| Compound | Symmetry | Case | Method | Remark | Result |
|---|---|---|---|---|---|
| hafnium diboride | P6/mmm, no. 191 | H trapped at a vacancy of Hf, H coordinated by 1 B, vacancy formation energy included, H referenced to H2 gas and removed Hf to elemental Hf | DFT (r2SCAN) | not checked against measurements | E_sol (no ZPE) 5.16 eV; zero-point-corrected energy of solution ΔE_sol 5.26 eV |
| zinc-blende SiGe | F-43m | Fe on Si's site, an ordered alloy, charge 0, spin 2, about C3v symmetry, nucleus: Ge with 3 Si at 2.38 to 2.41 Å and 1 Fe at 2.43 Å, 2.43 Å from the atom with the most spin, mean of 3 alike | DD-PBE0 on HSE06 geometries | - | site spin magnetisation (Voronoi-cell integration) 0.091 electrons |
| interstitial B at the metastable form of the coincidence interface of Si-terminated NiSi2(111) with N-terminated TiN(111) | - | areal solute density 1/0.88 nm⁻², commensurate 7:12 surface cells, θ = 10.9°, ε(TiN) = -2.8%, -2.8% | RPBE | not checked against measurements; an idealized interface, with no sites tried inside the TiN; the clean interface may be only metastable | lowest segregation energy relative to an interstitial site in bulk NiSi2 (negative = favored) -3.09 eV |
| hydroxylated α-Al2O3(0001), with 15.3 bridging OH per nm² | - | reaction O-H* + SiI4 → O-SiI3* + HI (first ligand exchange), 1.37 nm² cell | transition-state theory on rev-vdW-DF2//r2SCAN+rVV10 | r2SCAN+rVV10 missed its lab check on barriers | log10 of the barrier-crossing rate in s⁻¹ per vacant site from the gas phase at 100 °C and 1 Torr -8.3; log10 of the barrier-crossing rate in s⁻¹ per vacant site from the gas phase at 200 °C and 1 Torr -6.5; log10 of the barrier-crossing rate in s⁻¹ per vacant site from the gas phase at 300 °C and 1 Torr -5.3; log10 of the barrier-crossing rate in s⁻¹ per vacant site from the gas phase at 400 °C and 1 Torr -4.4; log10 k for the surface reaction of the adsorbed reactant (k in s⁻¹, 100 °C) -3.0; log10 k for the surface reaction of the adsorbed reactant (k in s⁻¹, 200 °C) 0.4 |
| o-hafnium dioxide | Pca21, no. 29 | complex of Sr incorporated on the Hf sublattice and the O vacancy, charge +1, spin 1/2, on the O site with 3 Hf at a mean 2.10 Å, about C1 symmetry, nucleus: Hf with 8 O at 2.05 to 2.81 Å, 2.81 Å from the atom with the most spin | hybrid DFT (HSE06) | this charge is never the stable one; the electron may be partly the host's own; the isotropic part lacks core polarization | isotropic component of the ¹⁷⁷Hf hyperfine tensor -8.88 MHz; axial part (A∥ − A_iso)/2 of the ¹⁷⁷Hf hyperfine tensor -0.38 MHz |
| atomic phosphorus on the stepped (211) surface of rhodium | - | phosphorus coverage of 1.4 nm⁻², most stable position | r2SCAN+rVV10 on rescaled rev-vdW-DF2 geometries | the same calculation in rev-vdW-DF2 missed its lab check on pure metals; the slab may have a lower magnetic state | adsorption energy for PH3(g) + * → P* + 3/2 H2(g) (negative if exothermic) -3.05 eV |
| monoclinic (P21/c) Hf0.5Zr0.5O2 with Ge on 3.12% of the cation sites and Ce on 3.12% of the cation sites | - | stress-free, one quasi-random Hf15Zr15GeCeO64 cell | DFT (LDA) | not checked against measurements | ΔE vs. Pca2_1 -33.3 meV per formula unit |
| a shorted capacitor of tetragonal (P4mm) BaTiO3 (001) between Pt(001) electrodes | - | 17 cation planes thick, ending in TiO2, fcc Pt strained to fit the film, abrupt single-domain model, with Al in place of all the outermost cations at its top interface, polarized toward the top interface, reached by spontaneous reversal from the opposite polarity, planes counted from the interface that the polarization points away from | r2SCAN+rVV10 | not checked against measurements | out-of-plane polar off-centering of cations relative to anions in cation plane 7 0.11 Å; out-of-plane polar off-centering of cations relative to anions in cation plane 8 0.09 Å; out-of-plane polar off-centering of cations relative to anions in cation plane 9 0.11 Å; out-of-plane polar off-centering of cations relative to anions in cation plane 10 0.09 Å; out-of-plane polar off-centering of cations relative to anions in cation plane 11 0.11 Å; out-of-plane polar off-centering of cations relative to anions in cation plane 12 0.09 Å |
| 4H-silicon carbide | P63mc, no. 186 | complex of Be incorporated on the Si sublattice and vanadium incorporated on the Si sublattice, 4H polytype, charge -2, spin 1/2, on the hexagonal site of Si and the quasi-cubic site of Si, about Cs symmetry, nucleus: V with 4 C at 1.85 to 2.09 Å, part of the defect and with the most spin | DD-PBE0 on HSE06 geometries | not checked against measurements | ⁵¹V quadrupolar coupling constant -5.24 MHz |
| *Al(CH2CHCH2)Cl2 → *AlCl2 + *CH2CHCH2 on the Al-terminated (10-11) facet of Ni2Al3 | - | - | optB88-vdW//rev-vdW-DF2 | the same calculation in rev-vdW-DF2 missed its lab check | activation energy (E_a) relative to the adsorbed reactant state 0.46 eV; energy of the activated complex relative to the reactant in the gas phase -2.40 eV |
| amorphous In-Ga-Zn oxide (In:Ga:Zn = 4:1:1) | - | O atom (bonded to 3 In at 2.07 to 2.13 Å), defect-free, quenched sample 6 | DFT (r2SCAN) | such values missed their lab check; a learned potential made the glass | ¹⁷O quadrupolar coupling constant C_Q 4.94 MHz; asymmetry parameter η of the electric field gradient tensor 0.43 |
| N on Si's site near the interface of SiO2 on Si(001) (model 2) | - | 3.1 Å from interface 1 on the Si side | HISS | one site in one model; the same calculation in HSE06 missed its lab check | +1/0 trap level above the silicon valence band edge 0.29 eV; 0/-1 trap level above the silicon valence band edge 1.23 eV |